Task: estimate the HSE06 result for a F atom occupying an O lattice site next to a Ti atom occupying a Mg lattice site (F(O)–Ti(Mg)) in magnesium oxide (MgO) [Fm-3m] (charge 0, spin 3/2, about Cs symmetry, nucleus: O with 5 Mg at 2.00 to 2.11 Å and 1 Ti at 2.22 Å, 2.22 Å from the atom with the most spin, mean of 2 alike).
Answer: a_iso(¹⁷O) -6.92 MHz, A_dip(¹⁷O) (A∥ = A_iso + 2A_dip) 1.61 MHz, CQ(¹⁷O) -0.22 MHz, asymmetry parameter η 0.67, Voronoi atomic spin population ρ 0.083 electrons and net s-electron spin within the atom's projector augmented-wave sphere 0.002 electrons

Task: estimate the PBEsol on HSE06 geometries result for a F atom occupying an O lattice site next to an Y atom occupying a Zr lattice site (F(O)–Y(Zr)) in HZO (HfZrO4) [Pc] (polar orthorhombic phase, Hf and Zr in alternate (001) planes, charge +1, spin 1/2, on the O site with 1 Hf and 2 Zr at a mean 2.11 Å, about C1 symmetry, nucleus: O with 2 Hf at 2.09 to 2.13 Å and 1 Zr at 2.19 Å, 2.7 Å from the atom with the most spin) (remark: a lower, rearranged state exists).
Answer: a_iso(¹⁷O) -5.28 MHz, A_dip(¹⁷O) (A∥ = A_iso + 2A_dip) -11.2 MHz, CQ(¹⁷O) 0.86 MHz and Voronoi atomic spin population ρ 0.071 electrons

Task: estimate the r2SCAN on HSE06 geometries result for a Ga atom occupying a Zr lattice site next to a F interstitial defect (Ga(Zr)–F(i)) in monoclinic zirconia [P21/c] (charge -1, spin 1/2, about C1 symmetry, nucleus: O with 3 Zr at 2.06 to 2.14 Å, 2.49 Å from the atom with the most spin) (remark: this charge is never the stable one; in a test radical the isotropic part was over 25% off the all-electron value).
Answer: a_iso(¹⁷O) -9.04 MHz and A_dip(¹⁷O) (A∥ = A_iso + 2A_dip) -7.46 MHz

Task: estimate the PBEsol on HSE06 geometries result for an As atom occupying an O lattice site (As(O)) in c-indium oxide (charge +2, spin 1/2, about C1 symmetry, nucleus: O with 1 As at 1.79 Å and 2 In at 2.23 to 2.24 Å, 1.79 Å from the atom with the most spin) (remark: this charge is never the stable one).
Answer: a_iso(¹⁷O) -5.10 MHz, A_dip(¹⁷O) (A∥ = A_iso + 2A_dip) -14.3 MHz, CQ(¹⁷O) -6.38 MHz and Voronoi atomic spin population ρ 0.083 electrons

Task: estimate the PBEsol on HSE06 geometries result for a Mn atom occupying a Ti lattice site (Mn(Ti)) in rutile (titanium dioxide) (charge 0, spin 3/2, about D2h symmetry, nucleus: O with 1 Mn at 1.93 Å and 2 Ti at 1.94 to 1.99 Å, 1.93 Å from the atom with the most spin, mean of 2 alike).
Answer: a_iso(¹⁷O) 1.86 MHz, A_dip(¹⁷O) (A∥ = A_iso + 2A_dip) 1.87 MHz, CQ(¹⁷O) -3.70 MHz and Voronoi atomic spin population ρ 0.016 electrons

Task: estimate the DD-PBE0 on HSE06 geometries result for Cl on O's site next to Y on Al's site in alpha-Al2O3 [R-3c] (charge 0, spin 1/2, about C1 symmetry, nucleus: O with 3 Al at 1.80 to 1.91 Å and 1 Y at 2.16 Å, 2.16 Å from the atom with the most spin) (remark: this charge is never the stable one).
Answer: a_iso(¹⁷O) -2.49 MHz, A_dip(¹⁷O) (A∥ = A_iso + 2A_dip) -4.58 MHz and Voronoi atomic spin population ρ 0.056 electrons

Task: estimate the r2SCAN on HSE06 geometries result for N on O's site next to Nb on Hf's site in monoclinic HfO2 [P21/c] (charge -1, spin 1/2, on the O site with 4 Hf at a mean 2.20 Å, about C1 symmetry, nucleus: O with 3 Hf at 2.13 to 2.25 Å and 1 Nb at 2.17 Å, 2.17 Å from the atom with the most spin) (remark: in a test radical the isotropic part was over 25% off the all-electron value).
Answer: a_iso(¹⁷O) -2.08 MHz and A_dip(¹⁷O) (A∥ = A_iso + 2A_dip) -2.56 MHz

Q: What does r2SCAN on HSE06 geometries give for a Co atom occupying a Sn lattice site (Co(Sn)) in rutile tin dioxide [P42/mnm] (charge 0, spin 1/2, about D2h symmetry, nucleus: O with 1 Co at 1.92 Å and 2 Sn at 2.11 Å, 1.92 Å from the atom with the most spin, mean of 2 alike) (remark: in a test radical the isotropic part was over 25% off the all-electron value)?
A: The a_iso(¹⁷O) is -5.19 MHz and the A_dip(¹⁷O) (A∥ = A_iso + 2A_dip) is -12.9 MHz.

Task: estimate the HSE06 result for a Si atom occupying a Ga lattice site next to a Ti atom occupying a Ga lattice site (Si(Ga)–Ti(Ga)) in β-gallium oxide (charge +1, spin 1/2, on the Ga site with 4 O at a mean 1.84 Å and the Ga site with 6 O at a mean 2.00 Å, about Cs symmetry, nucleus: O with 2 Ga at 1.82 to 1.93 Å and 1 Ti at 2.00 Å, 2.0 Å from the atom with the most spin, mean of 2 alike).
Answer: a_iso(¹⁷O) 5.19 MHz, A_dip(¹⁷O) (A∥ = A_iso + 2A_dip) -2.29 MHz, CQ(¹⁷O) -3.96 MHz, asymmetry parameter η 0.85, Voronoi atomic spin population ρ 0.019 electrons and net s-electron spin within the atom's projector augmented-wave sphere -0.001 electrons

Task: estimate the DD-PBE0 on HSE06 geometries result for a Co atom occupying a Hf lattice site (Co(Hf)) in hafnium silicate (HfSiO4) [I41/amd] (charge 0, spin 5/2, about Cs symmetry, nucleus: O with 1 Si at 1.63 Å, 1 Co at 2.08 Å and 1 Hf at 2.25 Å, 2.08 Å from the atom with the most spin, mean of 2 alike).
Answer: a_iso(¹⁷O) -16.7 MHz, A_dip(¹⁷O) (A∥ = A_iso + 2A_dip) -2.56 MHz, CQ(¹⁷O) -4.00 MHz and Voronoi atomic spin population ρ 0.100 electrons

Task: estimate the HSE06 result for an Al atom occupying a Si lattice site next to a Li interstitial defect (Al(Si)–Li(i)) in quartz (silica) [P3221] (charge -1, spin 1/2, about C1 symmetry, nucleus: O with 2 Si at 1.60 to 1.63 Å, 3.34 Å from the atom with the most spin) (remark: this charge is never the stable one).
Answer: a_iso(¹⁷O) -98.7 MHz, A_dip(¹⁷O) (A∥ = A_iso + 2A_dip) -4.60 MHz, CQ(¹⁷O) -5.89 MHz, asymmetry parameter η 0.05, Voronoi atomic spin population ρ 0.064 electrons and net s-electron spin within the atom's projector augmented-wave sphere 0.010 electrons

Q: What does DD-PBE0 on HSE06 geometries give for a Cu atom occupying a Zn lattice site next to an In atom occupying a Zn lattice site (Cu(Zn)–In(Zn)) in B4 zinc oxide (charge +1, spin 1/2, about C1 symmetry, nucleus: O with 2 Zn at 1.99 Å, 1 In at 2.03 Å and 1 Cu at 2.14 Å, 2.14 Å from the atom with the most spin) (remark: rough, as it's sensitive to the k-mesh)?
A: The a_iso(¹⁷O) is 0.63 MHz and the A_dip(¹⁷O) (A∥ = A_iso + 2A_dip) is -1.35 MHz.

Q: What does DD-PBE0 on HSE06 geometries give for a Sb atom occupying an Y lattice site (Sb(Y)) in bixbyite yttrium oxide (charge +1, spin 1/2, on the Y site with 6 O at a mean 2.28 Å, about C3 symmetry, nucleus: O with 1 Sb at 2.22 Å and 3 Y at 2.29 to 2.35 Å, 2.22 Å from the atom with the most spin, mean of 3 alike) (remark: this charge is never the stable one)?
A: The a_iso(¹⁷O) is -80.1 MHz, the A_dip(¹⁷O) (A∥ = A_iso + 2A_dip) is -17.9 MHz, the CQ(¹⁷O) is -3.95 MHz and the Voronoi atomic spin population ρ is 0.120 electrons.

Q: What does HSE06 give for a Mn atom occupying a La lattice site (Mn(La)) in A-lanthanum oxide (charge 0, spin 2, about C1 symmetry, nucleus: O with 1 Mn at 1.93 Å and 3 La at 2.40 to 2.43 Å, 1.93 Å from the atom with the most spin)?
A: The a_iso(¹⁷O) is -0.28 MHz, the A_dip(¹⁷O) (A∥ = A_iso + 2A_dip) is 2.02 MHz, the CQ(¹⁷O) is -3.09 MHz, the asymmetry parameter η is 0.46, the Voronoi atomic spin population ρ is 0.022 electrons and the p contribution to the site's PAW-sphere spin magnetisation is 0.003 electrons.